First-principles data

A top La atom (originally bonded to 6 O) carrying 1 acac (the surface has 1 H on its O atoms) on pristine (0001) facet of h-La2O3 (A = 1.20 nm² per surface cell) was studied in r2SCAN+rVV10, where its atoms-in-molecules (AIM) Bader charge of La equals 2.08 e, its summed ligand Bader charge equals -0.84 e, its outward displacement Δz of the lanthanum atom equals -0.03 Å, its shortest lanthanum–surface bond length equals 2.31 Å and its number of bonds anchoring the lanthanum atom to the surface that remain equals 6. A La-for-W substitution in 2H-WS2 [P6_3/mmc, hexagonal] was studied in r2SCAN+rVV10 (remark: this charge state isn't settled), where its Bader charge on La for defect charge state q = 0 equals 1.56 e and its Bader charge on La for defect charge state q = -1 equals 1.53 e. A La-for-Dy substitution in bixbyite Dy2O3 (at the 8a Wyckoff position with 6 O nearest neighbours, average distance 2.28 Å) was studied in r²SCAN, where its Bader charge on La for defect charge state q = 0 equals 2.10 e and its Bader charge on La for defect charge state q = -1 equals 1.74 e. Within r2SCAN+rVV10, a La-for-Hf substitution in CdI2-type HfS2 is found to have a Bader charge on La for defect charge state q = +3 of 1.95 e and a Bader charge on La for defect charge state q = -1 of 1.82 e. A top La atom (originally bonded to 8 Cl) carrying 2 NH3 on (10-10) LaCl3 (A = 1.96 nm² per surface cell) was studied in r2SCAN+rVV10 (remark: a state may be metastable), where its atoms-in-molecules (AIM) Bader charge of La equals 2.18 e, its summed ligand Bader charge equals 0.15 e, its outward displacement Δz of the lanthanum atom equals 0.42 Å, its shortest lanthanum–surface bond length equals 2.94 Å and its number of bonds anchoring the lanthanum atom to the surface that remain equals 8. Within r²SCAN, a La-for-In substitution in InN is found to have a Bader charge on La for defect charge state q = 0 of 1.87 e. A La-for-Ga substitution in ZnInGaO4 [R3m, rhombohedral] was studied in r²SCAN, where its Bader charge on La for defect charge state q = 0 equals 2.07 e. Within r²SCAN, a La-for-Zr substitution in ordered Hf0.5Zr0.5O2 [P-1, triclinic] (ordered phase of the alloy) is found to have a Bader charge on La for defect charge state q = +1 of 2.14 e and a Bader charge on La for defect charge state q = -1 of 2.13 e.